adsorbate-free Cu(111), N atom (bonded to 2 C and Si, and to Cu of the surface; one of 2 alike) of intact adsorbed SiMe2(NMe2)2, at a coverage of 1.14/nm² | PBEsol ΔSCF on r2SCAN+rVV10 geometries (remark: not checked against measurements; the hole is probably overscreened in this small cell) | vacuum-referenced N 1s binding-energy shift (work function of the adsorbate-free surface added) vs. gas-phase SiMe2(NMe2)2 (N bonded to 2 C and Si) 0.57 eV
SiOCH, modeled as methylated amorphous SiO₂ with 2.8 Si-CH₃ and 1.4 OH per nm², reaction [C4H11O3Si]* + Ru(tmm)(CO)3 → [C4H11O3Si]Ru(tmm)(CO)2* + CO (Ru(tmm)(CO)3 = tricarbonyl(trimethylenemethane)ruthenium) at a full inhibitor layer of butyltrihydroxysilane (bound by Si(nBu)(OH)3 → SiC4H11O3* + H*; 2.8 per nm²), 1.45 nm² surface unit cell, gas-phase pressure of 10 Pa | transition-state theory on ωB97M-V//r2SCAN+rVV10 (remark: not checked against measurements; an unconfirmed saddle; one patch of a glass that a learned potential made; the slab may have a lower form; with estimated vibrations) | Ea(from adsorbed state, 250 °C) in the Arrhenius rate law 1.77 eV | common logarithm of the forward reaction rate coefficient (per second, from the adsorbed state) at 250 °C -4.0 | log kb (base 10, backward reaction, s⁻¹) at 250 °C 7.0 | log10 of the reaction probability at 250 °C -16.1
dissociative electron ionisation of an isolated YCl₂I molecule giving neutral YCl₂, I⁺ and 2 outgoing electrons | PBE0-D3(BJ)//ωB97X-D3(BJ) (remark: not checked against measurements; includes a large, rough spin-orbit shift) | thermodynamic energy threshold E_thr at 0 K 14.20 eV
interface-adjacent H interstitial at the coherent Al₀.₂₅Ga₀.₇₅As/GaAs(001) heterointerface, 5.6 Å into the Al0.25Ga0.75As from interface 1, bonded to 1 As + 1 Ga at charge +1, bonded to 1 Al at charge -1 | HISS (remark: one site in one model; the same calculation in HSE06 missed its lab check) | ε(+1/-1) − E_VBM, GaAs 0.89 eV